Simulation summary

Compound; Space group; System; measured; Method; Remark; Result
Al8In2P5Sb4As; Cm; -; -; PBEsol; -; "harmonic average of the effective mass of holes over crystal directions 0.272 m_e; energy of mixing ΔE_mix (reference states: In2Al8P5Sb5 and In2Al8P5As5, both in space group Cm) 6.210 meV per atom"
SiGe; C2/c; (010) surface, 11.8 Å film, hydrogen-capped; -; HSE06@PBE; -; ionization potential (IP) 4.81 eV
Cu2BaAs2; I4/mmm; (101) surface plane, t_film = 3.9 Å; -; PBEsol; -; surface energy 0.75 J/m2
AuAg; Pmmn; (010) surface, 8.1 Å film; -; PBE+D3(BJ); -; calculated band gap E_g 0.00 eV
beta-Si3N4; -; carbon substitutional on nitrogen (C_N) (site 1 of 2), substituted fraction x = 1/16; -; PBEsol; -; "total magnetic moment per cell 1 Bohr magnetons; largest local spin magnetic moment μ_spin 0.733 Bohr magnetons"
rock salt ScSb; -; -; a = 5.859 Å (NaCl type); PBE; -; a-axis length 5.891 Å
AlBN2; P3m1; -; -; PBEsol; -; "a-axis length 2.851 Å; c 4.665 Å; calculated density 3.327 g/cm3; mean distance to the closest neighbouring atom 1.641 Å; average bond length from Al to its 4 closest atoms 1.823 Å"
ZnTl2GeSe4; I-42m; -; -; PBEsol; -; volume per atom 25.0 Å³/atom
AlIn5As6; P1; lead substitutional on indium (Pb_In) (site 2 of 5), substituted fraction x = 1/10; -; PBE; doubtful; substitution energy 1.04 eV
face-centered cubic Cu; -; (001) surface plane, t_film = 7.3 Å; -; r2SCAN; -; N(E) within ~0.2 eV of E_F 0.306 states/eV per atom
tetragonal rutile SnO2; -; nitrogen substitutional on oxygen (N_O), +2% biaxial strain in the (001) plane, 1/16 doping; -; PBEsol; -; substitution energy 4.49 eV
AlLiSiGeO6; C2; -; -; PBE; -; "calculated density 3.629 g/cm3; mean distance to the closest neighbouring atom 1.736 Å; a-axis length 9.864 Å; unit-cell edge length b 8.504 Å; c 5.382 Å; interaxial angle β in the conventional cell 110.8 degrees"
Al5Cu3Ir; Imm2; -; -; PET-OMat-S (machine-learned potential); -; lowest Γ-point phonon frequency excluding acoustic modes (imaginary reported as negative) 80.09 1/cm
AuHf2; -; slab cut parallel to the (001) plane, ≈12 Å thick, Hf → Zr substitution at the outermost Hf sites; -; PBE; -; E_vac − E_F 3.99 eV
beta-Ge3N4; P63/m; neutral Ge vacancy, 28-atom cell; -; PBE; -; "calculated largest eigenvalue gap in the neighborhood of the Fermi level 0.983 eV; calculated gap between the highest occupied and lowest unoccupied levels 0.000 eV"
GeSiO4; Cmmm; -; -; r2SCAN; -; "a-axis length 6.046 Å; unit-cell edge length b 6.112 Å; c 2.776 Å; calculated density 5.333 g/cm3; mean distance to the closest neighbouring atom 1.804 Å; average bond length from Ge to its 6 closest atoms 1.876 Å"
HgCaOS; P63mc; fluorine substitutional on oxygen (F_O), 25% F-doped, at a (0001) biaxial strain of +1.6% (ordered structure's axes); -; PBEsol; -; "a-axis length 3.895 Å; c 12.33 Å; mean dopant–neighbour distance over the 4 closest atoms 2.459 Å; relative change in volume per atom 2.753 %"
SnMgO2; P4/nmm; (100) surface, 7.8 Å film; -; PBE; -; "mean distance to the closest neighbouring atom 2.027 Å; z_max − z_min of the slab's atomic positions 6.878 Å; minimum interatomic distance 1.866 Å"
Si3GeSn2; I-4m2; (100) surface plane, 4.1 Å film with H-terminated surfaces; -; PBEsol; -; "distance between the slab's top and bottom atomic planes, not counting H 2.270 Å; shortest distance between non-H atoms 2.379 Å"
Co3Pt2Cu3; P4mm; -; -; MACE-MPA-0 (machine-learned potential); -; formation energy -0.07 eV atom⁻¹
InTe; P63/mmc; free-standing 2D crystal, number of layers: 2; -; r²SCAN+D3(BJ); -; ionization potential (IP) 5.30 eV
MoS2; -; bromine substitutional on sulfur (Br_S) in a sheet, substituted fraction x = 1/24; -; PBEsol; doubtful; E_vac − E_F 4.29 eV
LuGa3; Pm-3m; neutral Ga vacancy, 32-atom cell; -; PBEsol; doubtful; N(E) within ~0.4 eV of E_F 0.366 states/eV per atom
In2SeS; Pmn21; -; -; PET-OMat-S (machine-learned potential); doubtful: it relaxed to a cell whose proportions differ from the given one's by over 8%; volume per atom 27.9 Å³/atom